First-principles data

| crystal | symmetry | functional | result |
|---|---|---|---|
| BaTiO2(O2) | Pna21 | DFT (r2SCAN) | theoretical density 4.29 g/cm³; energy relative to competing phases 134 meV/atom; cohesive energy per atom 5.71 eV/atom |
| Sr3Fe2TiO9 | P4/mmm | r2SCAN+U | theoretical density 5.40 g/cm³; density of states at the Fermi energy 0.07 per eV per atom |
| ordered Cs4.5K1.5MnW2O12 | P-1 | r2SCAN+U | theoretical density 4.69 g/cm³; energy relative to competing phases 4 meV/atom |
| Ag4Cd2Al3 | R3m | DFT (PBEsol) | theoretical density 7.96 g/cm³; energy relative to competing phases 26 meV/atom; density of states at the Fermi energy 0.20 per eV per atom |
| Ca9Sb2(BO3)3As | P63/mmc | DFT (r2SCAN) | theoretical density 3.33 g/cm³; energy relative to competing phases 0 meV/atom; cohesive energy per atom 5.56 eV/atom |
| CuCrO4 | C2/c | r2SCAN+U+rVV10 | theoretical density 4.21 g/cm³; energy relative to competing phases -24 meV/atom |
| Sr3PBr3 | I4132 | r2SCAN+rVV10 | theoretical density 3.74 g/cm³; energy relative to competing phases -4 meV/atom; cohesive energy per atom 4.06 eV/atom |
| Ti4TaN4 | I4/m | DFT (r2SCAN) | theoretical density 7.44 g/cm³; energy relative to competing phases 40 meV/atom; cohesive energy per atom 6.79 eV/atom; density of states at the Fermi energy 0.40 per eV per atom |